Computed values

orthorhombic dibarium silicide (No. 62) / DFT (r2SCAN) / volume per atom: 38.6 Å^3/atom
orthorhombic NaErTi2O6 (No. 31) / DFT (r2SCAN) / formation energy from the elements: -3.35 eV atom⁻¹
monoclinic NiPdGe2 (No. 11) / DFT (r2SCAN) / K_0: 144 GPa
trigonal LiCeCu2As2 (No. 164) / DFT (r2SCAN) / computed energy gap: 0.00 eV
tetragonal CeRhSi3 (No. 107), (112) slab / DFT (r2SCAN) / E_surf: 1.36 J/m2
CaFe2O4-type strontium yttrium oxide / an optimally tuned hybrid (PBE-based) / tuned SR EXX fraction: 26.9 % / mean-square spread of the Wannier orbital chosen for optimal tuning: 1.24 Å²
Zr5Ga2C3 (R-3m) / DFT-PBEsol / total magnetic moment per atom: 0.00 Bohr magnetons per atom
Ti5Sb3 (Pnma) / r²SCAN+rVV10, with faces that a learned potential relaxed and DFT didn't / formation energy of a 5 nm nanoparticle from MLIP-relaxed slabs (no DFT relaxation): -0.370 eV atom⁻¹
Y3Pd2Au3 (P4/mmm) / DFT (r2SCAN) / volume per atom: 20.7 Å^3/atom
tetragonal palladium monotelluride (No. 84), (100) slab / DFT (r2SCAN) / E_surf: 0.51 J/m2
NiAs-type ScTe (P63/mmc), (10-10) surface / r²SCAN+rVV10 / workfunction: 3.77 eV
orthorhombic ordered CdSe0.5S0.5 (No. 33) / DFT (r2SCAN) / computed energy gap: 1.34 eV
Cu2HgIn2S5 (Cm) / hybrid DFT (HSE06) / computed min. direct gap: 0.80 eV / computed band gap including spin-orbit coupling: 0.79 eV / theoretical density: 5.32 g/cm^3 / E_compound − E_competing phases: 10 meV atom⁻¹
antiperovskite Mn3RhN, (111) slab / DFT (r2SCAN) / E_surf: 1.91 J/m2
orthorhombic WIr2Zn (No. 47) / DFT (r2SCAN) / formation energy from the elements: -0.26 eV atom⁻¹
monoclinic Y6As5Se (No. 12) / DFT (r2SCAN) / K_0: 82 GPa
orthorhombic Y6Al3O (No. 36) / DFT (r2SCAN) / formation energy from the elements: -0.86 eV atom⁻¹
NaPrTe2 (Fd-3m), (100) surface / r²SCAN+rVV10 / E_surf: 0.43 J/m2
delafossite cuprous ferrite (No. 166) / DFT (r2SCAN) / modulus of rigidity (G): 49 GPa / tensile modulus: 134 GPa
orthorhombic SrMg6In6 (No. 71) / DFT (r2SCAN) / total magnetic moment per atom: 0.00 Bohr magnetons per atom
cubic PTO / r²SCAN+rVV10 / theoretical density: 8.33 g/cm^3 / E_compound − E_competing phases: 19 meV atom⁻¹ / cohesion energy: 5.90 eV atom⁻¹ [measured: PbTiO3 (P4mm): density 7.72 g/cm³ (ceramic)]
Sm2MgPdO6 (P21/c), Ca on Sm's site / derived from HSE06, and from the study of a defect (r²SCAN, against HSE06's band edges, with one trapped carrier's self-interaction removed) (remark: 4f levels left out) / depth of the dopant acceptor level from the nearest band edge: 0.45 eV
β-diniobium nitride (No. 162), treated as non-magnetic / DFT (r2SCAN) / theoretical density: 8.21 g/cm^3 / cohesion energy: 6.94 eV atom⁻¹ / electronic density of states at the Fermi level N(E_F): 0.374 per eV per atom [measured: Nb2N (hexagonal close-packed, P63/mmc): density 8.31 g/cm³]
trigonal SnSb2Te3 (No. 156) / DFT (r2SCAN) / K_0: 27 GPa
α-yttrium sulfide fluoride / DFT (r2SCAN) / modulus of rigidity (G): 61 GPa / tensile modulus: 155 GPa
monoclinic Ta2O3(TeO3)2 (No. 14) / hybrid DFT (HSE06) / computed energy gap: 4.66 eV
triclinic Hg12Be3OSe15 (No. 1), treated as non-magnetic / r²SCAN+rVV10 / formation energy from the elements: -0.38 eV atom⁻¹
monoclinic BiScO4 (No. 13), (100) slab / r²SCAN+rVV10 / E_surf: 1.34 J/m2
Ti4InC2 (Cmcm) / DFT (r2SCAN) / volume per atom: 13.9 Å^3/atom
tetragonal Li2HgSiSe4 (No. 121) / DFT (r2SCAN) / formation energy from the elements: -0.84 eV atom⁻¹
orthorhombic Cu2SnTe3 (No. 44), (101) slab / r²SCAN+rVV10 / E_surf: 0.42 J/m2
Dy2CoSi2 (C2/m) / DFT (r2SCAN) (remark: 4f moments left out; the magnetic order is undecided) / total magnetic moment per atom: 0.04 Bohr magnetons per atom